Q: What does r2SCAN + Boltzmann transport with a constant mean free path give for K (Im-3m, #229) (r2SCAN structure) (remark: this method missed its lab check)?
A: The Hall carrier concentration nH at 295 K (from the magnitude of the mean RH) is 1.31 ×10²² cm⁻³ and the Hall mobility at 295 K normalized to a 1 nm mean free path is 2.09 cm² V⁻¹ s⁻¹.

Q: What does PBEsol + Boltzmann transport with a constant mean free path give for BaAg2Sn2 (I4/mmm, #139) (r2SCAN structure) (remark: the same calculation in r2SCAN missed its lab check)?
A: The Hall carrier concentration nH at 295 K (from the magnitude of the mean RH) is 14.6 ×10²² cm⁻³ and the Hall mobility at 295 K normalized to a 1 nm mean free path is 0.255 cm² V⁻¹ s⁻¹.

Q: What does LAK + Boltzmann transport with a constant mean free path give for Ni5Ga3Sn2 (Cmcm, #63) (r2SCAN structure, axes a < c < b) (remark: the same calculation in r2SCAN missed its lab check; so anisotropic that a polycrystal's value can lie far from the mean)?
A: The Hall carrier concentration nH at 295 K (from the magnitude of the mean RH) is 4.26 ×10²² cm⁻³ and the Hall mobility at 295 K normalized to a 1 nm mean free path is 1.10 cm² V⁻¹ s⁻¹.

Q: What does PBEsol + Boltzmann transport with a constant mean free path give for BaHg (Pm-3m, #221) (r2SCAN structure) (remark: the same calculation in r2SCAN missed its lab check; the mean Hall coefficient's sign depends on the scattering that is assumed)?
A: The Hall carrier concentration nH at 295 K (from the magnitude of the mean RH) is 3.30 ×10²² cm⁻³ and the Hall mobility at 295 K normalized to a 1 nm mean free path is 1.28 cm² V⁻¹ s⁻¹.